Computed values

Formula	Symmetry	System	Method	Remark	Result
AuAl2 (purple gold)	Fm-3m, cubic	interstitial F (F(i)) diffusion, highest-energy TS for 3D migration, F neighbors: 3 Al	r2SCAN meta-GGA	rough, from a coarse k-mesh	relaxation volume 6.3 Å^3
HfSiO4	I41/amd	La on Hf's site, in its lowest form at each charge	HSE06 hybrid DFT	not checked against measurements	V_rel (q = 0) 18.5 Å^3
wurtzite aluminium nitride	P63mc, hexagonal	Au interstitial defect (Au(i)), minimum-energy geometry along the jump path	r2SCAN meta-GGA	not checked against measurements	trace of the relaxation volume tensor for q = +1, EF at the VBM 20.3 Å^3; relaxation volume for q = +1, EF at the CBM 27.1 Å^3
zinc-blende ZnSe	F-43m	interstitial H, in its lowest form at each charge	r2SCAN meta-GGA	not checked against measurements	trace of the relaxation volume tensor for q = -1, EF at the VBM 3.7 Å^3; relaxation volume for q = -1, EF at the CBM -6.8 Å^3; lower bound over defect orientations of the formation energy change per unit tensile biaxial strain in the (001) plane, charge -1, Fermi level at VBM -16 meV/%; upper bound over defect orientations of the formation energy change per unit tensile biaxial strain in the (001) plane, charge -1, Fermi level at VBM -6 meV/%; rate of change of the formation energy with uniaxial-stress tensile strain along [110], q = -1, Fermi energy at the valence band edge, lowest value over orientations -16 meV/%; formation energy change per unit tensile strain under [110] uniaxial stress, highest value over orientations, q = -1, EF at the valence band maximum 11 meV/%
α-quartz SiO2	P3221	F on O's site next to interstitial F, in its lowest form at each charge	DD-r²SCAN	the pair may not be bound; not checked against measurements	trace of the relaxation volume tensor for q = -2, EF at the VBM 21.7 Å^3; relaxation volume for q = -2, EF at the CBM -19.6 Å^3; linear strain dependence of the formation energy under in-plane biaxial tension on (001), defect charge -2, Fermi level pinned at the valence band edge -97 meV/%; rate of change of the formation energy with uniaxial-stress tensile strain along [100], q = -2, Fermi energy at the valence band edge, lowest value over orientations -43 meV/%; formation energy change per unit tensile strain under [100] uniaxial stress, highest value over orientations, q = -2, EF at the valence band maximum -37 meV/%
C (carbon)	Fd-3m, cubic	Al–vacancy pair (Va(C)–Al(C)), ground-state structure at each charge state q	DD-r²SCAN	-	trace of the relaxation volume tensor for q = -2, EF at the VBM 5.0 Å^3; relaxation volume for q = -2, EF at the CBM 3.2 Å^3; lower bound over defect orientations of the formation energy change per unit tensile biaxial strain in the (001) plane, charge -2, Fermi level at VBM -300 meV/%; upper bound over defect orientations of the formation energy change per unit tensile biaxial strain in the (001) plane, charge -2, Fermi level at VBM -238 meV/%; rate of change of the formation energy with uniaxial-stress tensile strain along [110], q = -2, Fermi energy at the valence band edge, lowest value over orientations -306 meV/%; formation energy change per unit tensile strain under [110] uniaxial stress, highest value over orientations, q = -2, EF at the valence band maximum 10 meV/%
zinc-blende Si0.5Ge0.5	-	Cu dopant on a Si site (Cu(Si)), ordered alloy, ground-state structure in each charge state	r2SCAN meta-GGA	the spin is unsure; not checked against measurements	V_rel (q = 0) -1.4 Å^3; biaxial strain coefficient of the defect formation energy ((001) plane, tensile positive), lowest value over all orientations, charge state 0 -9 meV/%; (dE_f/dε_∥)_max over orientations, (001) biaxial strain, tension positive, q = 0 46 meV/%; rate of change of the formation energy with uniaxial-stress tensile strain along [110], q = 0, lowest value over orientations -10 meV/%; strain sensitivity of the defect formation energy under [110] uniaxial tensile stress, signed maximum over orientations (q = 0) 37 meV/%
ordered Hf0.5Zr0.5O2	Pc, monoclinic	zirconium–oxygen divacancy (Va(Zr)–Va(O)), ordered alloy, ground-state structure in each charge state	HSEsol	not checked against measurements	trace of the relaxation volume tensor for q = -3, EF at the VBM 6.7 Å^3; relaxation volume for q = -3, EF at the CBM -0.1 Å^3
InGaZnO4	P2/m	Zn on Ga's site next to a vacancy of O, with its cations ordered, in its lowest form at each charge	HSE06 hybrid DFT	not checked against measurements	trace of the relaxation volume tensor for q = -1, EF at the VBM -2.9 Å^3; relaxation volume for q = -1, EF at the CBM -6.6 Å^3; linear strain dependence of the formation energy under in-plane biaxial tension on (001), defect charge -1, Fermi level pinned at the valence band edge 42 meV/%; formation energy strain slope, uniaxial tension ∥ [100], q = -1, EF − E_VBM = 0 23 meV/%
intermetallic Pt2Al3	P-3m1, trigonal	vacant Pt site (Va(Pt))	r2SCAN meta-GGA	-	relaxation volume V_rel calculated with a supercell of 135 lattice sites -4.0 Å^3
wurtzite gallium(III) nitride	-	H interstitial defect neighboring an Al dopant on a Ga site (H(i)–Al(Ga)), ground-state structure at each charge state q	r2SCAN meta-GGA	not checked against measurements	trace of the relaxation volume tensor for q = +1, EF at the VBM 5.2 Å^3; relaxation volume for q = +1, EF at the CBM 11.0 Å^3; linear strain dependence of the formation energy under in-plane biaxial tension on (001), defect charge +1, Fermi level pinned at the valence band edge -86 meV/%; rate of change of the formation energy with uniaxial-stress tensile strain along [100], q = +1, Fermi energy at the valence band edge, lowest value over orientations -30 meV/%; formation energy change per unit tensile strain under [100] uniaxial stress, highest value over orientations, q = +1, EF at the valence band maximum -28 meV/%
diamond cubic elemental silicon	-	substitutional Nb dopant (Nb(Si)), ground-state structure at each charge state q	r2SCAN meta-GGA	-	V_rel (q = 0) 10.0 Å^3; biaxial strain coefficient of the defect formation energy ((001) plane, tensile positive), lowest value over all orientations, charge state 0 -94 meV/%; (dE_f/dε_∥)_max over orientations, (001) biaxial strain, tension positive, q = 0 -41 meV/%; rate of change of the formation energy with uniaxial-stress tensile strain along [110], q = 0, lowest value over orientations -44 meV/%; strain sensitivity of the defect formation energy under [110] uniaxial tensile stress, signed maximum over orientations (q = 0) -19 meV/%
SiC	P63mc	S on Si's site at the stacking fault (4,1) on (0001), 4H polytype, Zhdanov numbers counted towards the Si face, charge 0	r²SCAN (VASP)	-	relaxation volume far from the fault 3.9 Å^3
monoclinic HfO2	P21/c	F on O's site, in its lowest form at each charge	HSE06 hybrid DFT	not checked against measurements	trace of the relaxation volume tensor for q = +1, EF at the VBM 0.2 Å^3; relaxation volume for q = +1, EF at the CBM 0.3 Å^3; linear strain dependence of the formation energy under in-plane biaxial tension on (001), defect charge +1, Fermi level pinned at the valence band edge 15 meV/%; formation energy strain slope, uniaxial tension ∥ [100], q = +1, EF − E_VBM = 0 28 meV/%
θ-copper dialuminide	-	Ru dopant on a Cu site (Ru(Cu))	DFT (PBEsol)	not checked against measurements	relaxation volume 3.3 Å^3; formation energy sensitivity to equibiaxial tensile strain in the (001) plane, ∂E_form/∂ε -37 meV/%; dE_f/dε (uniaxial stress ∥ [100], tensile ε > 0) -12 meV/%
beta-gallia	C2/m, monoclinic	W dopant on a Ga site (W(Ga)), ground-state structure at each charge state q	DD-r²SCAN	not checked against measurements	trace of the relaxation volume tensor for q = +3, EF at the VBM 6.6 Å^3; relaxation volume for q = +3, EF at the CBM 28.2 Å^3; linear strain dependence of the formation energy under in-plane biaxial tension on (001), defect charge +3, Fermi level pinned at the valence band edge -60 meV/%; formation energy strain slope, uniaxial tension ∥ [100], q = +3, EF − E_VBM = 0 32 meV/%